DFT results

Crystal	Case	Theory	Remark	Result
α-cristobalite SiO2(101) with 4.9 single silanols per nm²	reaction La-O-H* + TiCl4 → La-O-TiCl3* + HCl (next cycle's ligand exchange; following O-H* + LaCp3 → O-La(C5H5)2* + CpH and then O-La(C5H5)2* + H2O → O-La(C5H5)(OH)* + CpH and then O-La(C5H5)(OH)* + H2O → O-La(OH)2* + CpH; the grafted La is bonded to two O and two OH of the surface), 1.63 nm² cell	r²SCAN+rVV10	not checked against measurements; the starting surface has a lower form	initial-state adsorption energy ΔE$_{ads}$ (negative if energetically favourable) -1.92 eV; final-state energy with the by-product desorbed, referenced to the isolated reactants -1.02 eV; overall reaction energy at the most favourable site found (isolated reactants → isolated products) -1.14 eV; pre-desorption reaction energy E$_{rxn}$ (vs. separated reactants) -1.36 eV; energy change on desorption of the product molecule (adsorbed → gas) 0.33 eV
F-terminated Si(100)-(2×1) (one F per dimer atom)	etch step (*Si)2(*SiF)SiF + CF2(g) → (*Si)(*SiF)SiF-CF2-*Si (CF2 inserting into the Si-Si back bond), simulation cell of 1.18 nm²	r²SCAN+rVV10	not checked against measurements	binding energy of the reactant to the surface (negative if bound) -0.33 eV; energy change on forming the product from the separated reactants -1.83 eV
β-Si3N4(10-10) with 4.5 NH2 and 4.5 NH per nm²	etch step (*N)3Si(NH2) + HCl(g) → (*N)2SiCl(NH2) + *NH (HCl breaking the Si-N back bond), 1.32 nm² cell	HSE06-D3(BJ)//r²SCAN+rVV10 with a ωB97M-V cluster correction	not checked against measurements; a proton is already shared or passed in the adsorbed state	binding energy of the reactant to the surface (negative if bound) -1.46 eV